First-principles data

crystal	symmetry	case	theory	remark	E_vac − E_CBM [eV]
In5NP2As2	R3m	(11-20) surface, 4.2 Å film	DFT (PBE)	-	3.82
BiSbI₃Br₃	-	freestanding sheet	DFT (PBE)	doubtful	4.19